First-principles data

Calculations on polar orthorhombic ZrO2(100) grown on ZnAl2S4(100) with r²SCAN+rVV10 yield a work of separation per unit area of 1.20 J/m^2, a minimum atom–atom distance between film and substrate of 1.74 Å and an interface dipole potential of -1.24 eV. With r²SCAN+rVV10, we obtain for P4/nmm LaOF(101) on Fm-3m Mg2Sn(111) a work of separation per unit area of 0.89 J/m^2, a minimum atom–atom distance between film and substrate of 1.97 Å and an interface dipole potential of -0.97 eV. With r²SCAN+rVV10 with HSE06 band edges, we obtain for rhombohedral BaTiO3(11-20) covered by Ge(110) a valence band offset E_v(film) − E_v(substrate) of 3.66 eV and a conduction band offset E_c(film) − E_c(substrate) of 0.66 eV. In experiments on the interface of Ge with BaTiO3, the conduction band offset is 0.1 eV (in size, approximate; epitaxial a-axis film on Ge with half-monolayer Sr template). Calculations on the InGaAs2–amorphous B0.5Si0.5O0.39N0.91 interface with DFT-r2SCAN (remark: a learned potential made the glass; this method failed its lab check) yield a mass density of the insulator of 2.264 g/cc and an optical permittivity of the dielectric of 2.944. With a dielectric-dependent hybrid + spin-orbit coupling, we obtain for the interface of β-Al1.25In0.25Ga0.5O3 with β-Al0.5In0.25Ga1.25O3, coherently strained to (010)-oriented β-Al1.25In0.25Ga0.5O3 (remark: this method failed a lab check: barrier for holes) a valence band offset E_v(first layer) − E_v(second layer) of -0.272 eV. With r²SCAN+rVV10, we obtain for a Ni(111)/Hf-terminated SrHfO3(010) (orthorhombic perovskite structure) stack a vertical distance across the interface of 2.04 Å. With r²SCAN+rVV10, we obtain for a TiN(001)/Mg-terminated KMgF3(001) (cubic perovskite structure) stack (remark: this method failed a lab check: a work of adhesion's change between two substrates) an interface separation energy of 0.62 J/m^2, a min(W_sep, 2γ_metal) of 0.62 J/m^2 and a contact angle (CA) of 131 degrees. With r²SCAN+rVV10, we obtain for BP(110) grown on CoF2(100) a work of separation per unit area of 2.28 J/m^2, a minimum atom–atom distance between film and substrate of 1.50 Å and an interface dipole potential of 0.54 eV. Calculations on the interface of ZnO with Zn0.75Cd0.25O, coherently strained to (0001)-oriented ZnO with HSE06 + spin-orbit coupling yield a conduction band offset E_c(second layer) − E_c(first layer) of -0.549 eV, a calculated band gap of the first layer of 2.472 eV and a calculated band gap of the second layer of 1.862 eV. With dielectric-dependent PBE0, we obtain for the Si–amorphous Zr0.1Hf0.9O2 interface (remark: a learned potential made the glass; this method failed its lab check) a calculated dielectric film band gap (E_g) of 6.125 eV. With r²SCAN+rVV10 with HSE06 band edges, we obtain for B6O(10-11) covered by SnSe(010) (Cmcm) a valence band offset E_v(film) − E_v(substrate) of 0.81 eV and a conduction band offset E_c(film) − E_c(substrate) of -1.51 eV. Calculations on R-3m CdCN2(11-20) on F-43m ScAuSn(110) with r²SCAN+rVV10 yield a work of separation per unit area of 1.61 J/m^2, a minimum atom–atom distance between film and substrate of 2.09 Å and an interface dipole potential of -0.81 eV. With DFT-HSE06, we obtain for ZnTe(100) covered by cubic CdSe(100), lattice match 2 (remark: this method missed its lab check) a conduction band offset E_c(film) − E_c(substrate) of -1.56 eV. As measured, the interface of ZnTe with CdSe (zincblende) has a conduction band offset of 1.22 eV (in size, film, type II alignment, x-ray photoelectron spectroscopy). With r²SCAN+rVV10, we obtain for Pd4S(001) grown on rhombohedral Al2O3(11-23) a minimum atom–atom distance between film and substrate of 2.15 Å and an interface dipole potential of 0.38 eV. Calculations on Sn_(Ge,Si) at the Ti5Si3(0001)/Si0.5Ge0.5(111) interface (impurity sheet density 1.88×10¹⁴ cm⁻²) with DFT-r2SCAN (remark: another sort of site lies lower; the contact is strongly strained; an idealized interface; this method failed its lab check) yield a ΔE_seg (Si0.5Ge0.5 bulk → interface) of -0.70 eV, a ΔE_seg (Ti5Si3 bulk → interface) of -0.89 eV and a partition energy in Ti5Si3 relative to Si0.5Ge0.5 of 0.19 eV. Calculations on PtGe2 on β-Ga2O3(010) with r²SCAN with HSE06 band edges (remark: this method failed its lab check) yield a φ_Bn of 0.62 eV and a φ_Bp of 3.57 eV.